Simulation summary

- Ni(tmeda)Cl2* + AlCl3* → Ni(tmeda)Cl* + AlCl4* on Ni2Al3(10-11) (Al-terminated), tmeda: tetramethylethylenediamine: RPBE//rev-vdW-DF2 (remark: this method puts whole depositions too far uphill) surface reaction energy ΔE, each adsorbate in its own cell 0.11 eV
- surface reaction AlH2I* → AlH2* + I* over η2-CuAl(001) (Al/Cu termination, b < c < a setting): optB88-vdW//rev-vdW-DF2 (remark: the same calculation in rev-vdW-DF2 missed its lab check) E_a from the adsorbed reactant 0.12 eV, TS energy vs. gas-phase reactant -2.12 eV
- the product complex of the gas-phase protolysis HfF4 + HBr → HfBrF3 + HF, singlet: PW6B95-D3(BJ)//ωB97X-D3(BJ) (remark: not checked against measurements) enthalpy change from the free reactants at 298 K -12.7 kJ/mol
- GeSe2 glass, one HCl molecule, single-cell bottleneck, center-to-nearest-atom distance 1.99 Å in the pristine glass, closest approach 2.02 Å between H and Se, evaluated at the transition state: r2SCAN+rVV10 (remark: a learned potential made the glass; a lower path may be missing) net molecular charge (Bader) -0.11 e, guest molecule bond length 1.335 angstrom, maximum displacement magnitude among the glass matrix atoms 1.21 angstrom, ΔE_strain of the amorphous host 0.68 eV